Simulation summary

According to rMS-RPBEl, AgIn2AlF6 in Fm-3m has a formation energy from the elements of -2.07 eV per atom.

According to r2SCAN, RbCsAuBi in Ama2 has a formation energy from the elements of -0.53 eV per atom.

At the rev-vdW-DF2 level, TlGaF6 in R-3 (remark: doubtful: it includes the strain energy of another functional's geometry) shows a formation energy from the elements of -2.26 eV per atom.

At the HSE06 level, Sn2Ge3Se6 in C2 shows a formation energy from the elements of -0.24 eV per atom.

At the PBEsol level, Sr4Au4AsP3 in Imm2 shows a formation energy from the elements of -0.82 eV per atom.

According to GAM, LaYNi4In2 in P-6m2 has a formation energy from the elements of -0.25 eV per atom.

At the vdW-DF-cx level, Ir2GeSb in Pmc21 (remark: doubtful: it includes the strain energy of another functional's geometry) shows a formation energy from the elements of -0.12 eV per atom.

According to LDA, CdZn3Se4 in P-4m2 has a formation energy from the elements of -0.64 eV per atom.

At the PBEsol level, HfZrIr4Ga2 in Cmmm shows a formation energy from the elements of -0.78 eV per atom.

At the MACE-MPA-0 (machine-learned potential) level, Nb2Zn in P4/nmm shows a formation energy from the elements of 0.02 eV per atom.

At the SevenNet-l3i5 (machine-learned potential) level, BaMgBO3F in P-6 shows a formation energy from the elements of -2.98 eV per atom.

At the PBEsol level, Ga3Al2N2Sb3 in R3m shows a formation energy from the elements of 0.15 eV per atom.

At the SevenNet-0 (machine-learned potential) level, SrMg2P2O8 in R-3 shows a formation energy from the elements of -2.73 eV per atom.

According to PBEsol, Ca2CoPt3 in C2/m has a formation energy from the elements of -0.71 eV per atom.

At the PBEsol level, Y4N3 in I4/mmm shows a formation energy from the elements of -1.55 eV per atom.

According to WC, SrAg2S2 in P-3m1 has a formation energy from the elements of -0.92 eV per atom.

According to LDA, K2AlH5 in P4/mmm has a formation energy from the elements of -0.33 eV per atom.

At the PBEsol level, SrCdO2 in P4/mmm shows a formation energy from the elements of -1.80 eV per atom.

According to PBEsol, BiNbO4 in I41/amd (remark: doubtful: two programs disagree under PBEsol) has a formation energy from the elements of -2.11 eV per atom.

According to r2SCAN-L, Ag5Sn in R32 has a formation energy from the elements of 0.02 eV per atom.

At the LDA level, Mg2In3 in R-3m shows a formation energy from the elements of -0.09 eV per atom.

According to HSE06, LiInSnTe3Se in P1 has a formation energy from the elements of -0.56 eV per atom.

According to r2SCAN, RbMgRhCl6 in P312 has a formation energy from the elements of -1.62 eV per atom.

At the r2SCAN level, Mg5ZnO6 in P-4m2 shows a formation energy from the elements of -2.57 eV per atom.